formula; symmetry; system; method; remark; result
InAlO3; P6_3/mmc; temperature: 300; Boltzmann equation in the hybrid HSE06; -; "mean lattice thermal conductivity at 300 K by the Boltzmann equation in HSE06 27.36 W/(m K); lattice thermal conductivity in its worst direction at 300 K by the Boltzmann equation in HSE06 24.50 W/(m K); ratio of the best direction's lattice thermal conductivity to the worst's at 300 K by the Boltzmann equation in HSE06 1.17; mean width of the phonons, as a share of their frequency, at 300 K by the Boltzmann equation in HSE06 1.08 %; share of the lattice thermal conductivity that is tunnelling between modes at 300 K by the Boltzmann equation in HSE06 1.03 %"
SrLaZnRuO6; P2_1; temperature: 300; Boltzmann equation in the hybrid HSE06; without scattering by spins; "mean lattice thermal conductivity at 300 K by the Boltzmann equation in HSE06 3.03 W/(m K); lattice thermal conductivity in its worst direction at 300 K by the Boltzmann equation in HSE06 2.76 W/(m K); ratio of the best direction's lattice thermal conductivity to the worst's at 300 K by the Boltzmann equation in HSE06 1.15"
MgHg2Te3; Cc; temperature: 300; Boltzmann equation in the hybrid HSE06; -; "mean lattice thermal conductivity at 300 K by the Boltzmann equation in HSE06 0.96 W/(m K); mean width of the phonons, as a share of their frequency, at 300 K by the Boltzmann equation in HSE06 4.96 %"
Cu2HgSiTe3S; Cm; temperature: 300; Boltzmann equation in the hybrid HSE06; -; "mean lattice thermal conductivity at 300 K by the Boltzmann equation in HSE06 0.95 W/(m K); lattice thermal conductivity in its worst direction at 300 K by the Boltzmann equation in HSE06 0.78 W/(m K); ratio of the best direction's lattice thermal conductivity to the worst's at 300 K by the Boltzmann equation in HSE06 1.41; mean width of the phonons, as a share of their frequency, at 300 K by the Boltzmann equation in HSE06 4.87 %; share of the lattice thermal conductivity that is tunnelling between modes at 300 K by the Boltzmann equation in HSE06 8.96 %"